Calculated properties

When cubic Fe (100) on a tetragonal Cu$_2$ZnGeSe$_4$ (001) substrate is calculated with r2SCAN+rVV10 (remark: this method failed a lab check: work of separation), the interface separation energy is 1.80 J/m^2.
We ran r2SCAN+rVV10 on cubic TbNiSb (110) on a tetragonal CuInSe$_2$ (101) substrate and found that its interface separation energy is 1.43 J/m^2, its minimum interfacial distance is 2.36 angstrom and its potential step due to the interface dipole is -1.10 eV.
When rock salt CPa is calculated with r²SCAN, the magnetic moment is 0.00 Bohr magnetons per atom.
We ran r2SCAN+rVV10 on monolayer MoS2 on Cr(110) (remark: the sheet didn't stay whole) and found that its unrelaxed work of adhesion is 2.05 J/m^2, its vertical distance between the monolayer and the surface is 2.09 angstrom, its work function Φ of the contact is 5.12 eV and its VL shift on addition of the two-dimensional layer is -0.184 eV.
When cubic Ba$_3$SnO (110) on a tetragonal BaAu$_2$O$_4$ (112) substrate is calculated with r2SCAN+rVV10, the minimum interfacial distance is 1.99 angstrom.
When NaCl-type InTe (110) on a monoclinic Ba$_2$TiO$_4$ (10$\bar{1}$) substrate is calculated with r2SCAN+rVV10, the minimum interfacial distance is 2.09 angstrom and the potential step due to the interface dipole is 1.61 eV.
We ran r2SCAN+rVV10 on cubic CoSi (100) on a tetragonal CaHCl (001) substrate and found that its minimum interfacial distance is 2.47 angstrom and its potential step due to the interface dipole is 0.934 eV.
When Pm-3m HfIr3(100) on C2/m Lu2Si2O7(110) is calculated with r2SCAN+rVV10 with HSE06 band edges (remark: this method failed a lab check: a barrier's change between two metals on one substrate), the barrier height Φ$_{Bn}$ is 1.99 eV and the barrier height Φ$_{Bp}$ is 4.73 eV.
When hexagonal MoTe$_2$ (0001) on a cubic HfO$_2$ (111) substrate is calculated with r2SCAN+rVV10, the interface separation energy is 0.498 J/m^2, the minimum interfacial distance is 3.43 angstrom and the potential step due to the interface dipole is -0.521 eV.
When calcium oxide (100) on top of potassium tetrachloroplatinate (001) is calculated with r2SCAN+rVV10, the interface separation energy is 0.255 J/m^2, the minimum interfacial distance is 2.50 angstrom and the potential step due to the interface dipole is 1.66 eV.
When cubic CdS (110) on an orthorhombic LaYO$_3$ (100) substrate is calculated with r2SCAN+rVV10, the interface separation energy is 1.15 J/m^2, the minimum interfacial distance is 2.17 angstrom and the potential step due to the interface dipole is 0.906 eV.
We ran r2SCAN+rVV10 with HSE06 band edges on GeS on GaSe (remark: this method failed a lab check: barrier for holes) and found that its valence band offset of GaSe with respect to GeS is -0.881 eV.
When P6/mmm LaCu2(10-11) on Fm-3m NaBr(100) is calculated with r2SCAN+rVV10 (remark: this method failed a lab check: work of separation), the interface separation energy is 0.445 J/m^2.
We ran r2SCAN+rVV10 on Bi$_2$Se$_3$/CdI$_2$ bilayer and found that its interlayer binding energy per unit area is 11.2 meV/Å^2, its vertical distance between the layers is 3.60 angstrom and its interface dipole barrier is 0.0959 eV.
When cubic LaN (100) on a loellingite FeAs$_2$ (101) substrate is calculated with r2SCAN+rVV10, the interface separation energy is 1.34 J/m^2, the minimum interfacial distance is 1.80 angstrom and the potential step due to the interface dipole is -2.18 eV.
When R-3m KTbS2(10-14) on Fm-3m Mg2Sn(111), fit 2 is calculated with r2SCAN+rVV10 with HSE06 band edges (remark: 4f levels left out), the valence band offset of KTbS$_2$ with respect to Mg$_2$Sn is -2.97 eV and the conduction band offset of KTbS$_2$ with respect to Mg$_2$Sn is 0.128 eV.
When a tetragonal CuAlSe$_2$ (110)/cubic NaCl (110) stack is calculated with r2SCAN+rVV10 with HSE06 band edges, the valence band offset of CuAlSe$_2$ with respect to NaCl is 3.56 eV and the conduction band offset of CuAlSe$_2$ with respect to NaCl is -0.812 eV.
We ran r2SCAN+rVV10 with HSE06 band edges on hexagonal VP (10$\bar{1}$0)/tetragonal SrAu$_2$O$_4$ (101) (remark: this method failed a lab check: a barrier's change between two metals on one substrate) and found that its barrier height Φ$_{Bn}$ is 0.442 eV and its barrier height Φ$_{Bp}$ is 2.69 eV.
When the junction between β-Al$_{0.75}$Ga$_{1.25}$O$_3$ and β-AlGaO$_3$ on β-Ga$_2$O$_3$(001) is calculated with a dielectric-dependent hybrid with spin–orbit coupling (remark: this method failed a lab check: barrier for holes), the valence band offset of β-Al$_{0.75}$Ga$_{1.25}$O$_3$ with respect to β-AlGaO$_3$ is 0.0694 eV.
We ran r2SCAN+rVV10 with HSE06 band edges on cubic LuS (100)/tetragonal ZnGa$_2$S$_4$ (100) (remark: this method failed a lab check: a barrier's change between two metals on one substrate) and found that its barrier height Φ$_{Bn}$ is 0.753 eV and its barrier height Φ$_{Bp}$ is 2.82 eV.
When a Nowotny–Juza LiZnP (110)/tetragonal GeO$_2$ (110) stack is calculated with r2SCAN+rVV10 with HSE06 band edges, the valence band offset of LiZnP with respect to GeO$_2$ is 2.65 eV and the conduction band offset of LiZnP with respect to GeO$_2$ is 0.756 eV.
We ran r2SCAN+rVV10 on hexagonal Ru (10$\bar{1}$0) on a cubic TiNiSn (100) substrate and found that its minimum interfacial distance is 2.24 angstrom and its potential step due to the interface dipole is 0.517 eV.
When hexagonal Be (0001) on a zircon-type ZrSiO$_4$ (100) substrate is calculated with r2SCAN+rVV10, the minimum interfacial distance is 1.62 angstrom and the potential step due to the interface dipole is 1.34 eV.
We ran r2SCAN+rVV10 with HSE06 band edges on a trigonal BaZnO$_2$ (10$\bar{1}$0)/tetragonal NbO$_2$ (100) stack and found that its valence band offset of BaZnO$_2$ with respect to NbO$_2$ is -2.33 eV and its conduction band offset of BaZnO$_2$ with respect to NbO$_2$ is 0.129 eV.